Formula, Symmetry, System, Theory, E_form [eV]
double perovskite LiLa2NbO6, -, "neutral vacant O site, O-rich regime", DFT-HSE06, 6.30
tetragonal LiCuIn2S4, "I-4, no. 82", "neutral vacant In site, In-rich regime", r2SCAN+rVV10, 4.38
monoclinic Sc4TeS5, "C2, no. 5", "neutral vacant Sc site, Sc-rich regime", DFT-r2SCAN, 6.71
tetragonal CuCd2MnS4, "I-42m, no. 121", "neutral vacant Cu site, Cu-rich regime", DFT-r2SCAN, 1.79
rhombohedral MgZrN2, "R-3m, no. 166", "neutral vacant N site, N-rich regime", DFT-r2SCAN, 3.75
triclinic Ba3V6O17(O2), "P1, no. 1", "neutral vacant vanadium site, V-rich regime", DFT-r2SCAN, 8.77
CaY7Ag2Si6As4, R3m, "neutral Y vacancy, Y-rich", DFT-r2SCAN, 4.54
ThPt3Be2, P6/mmm, "neutral Pt vacancy, Pt-rich", DFT-PBEsol, 2.89
trigonal Li31Zr16N31, "P3m1, no. 156", "neutral vacant N site, N-rich regime", DFT-r2SCAN, 4.24
orthorhombic PbB2O4 (lead metaborate), "Pbcn, no. 60", "neutral vacant O site, O-rich regime", DFT-r2SCAN, 5.74
monoclinic TlY2Cl7, "P2_1/c, no. 14", "neutral vacant Cl site, Cl-rich regime", r2SCAN+rVV10, 4.40
rhombohedral Si5O(AsO4)6, "R-3, no. 148", "neutral vacant O site, O-rich regime", DFT (LDA), 2.49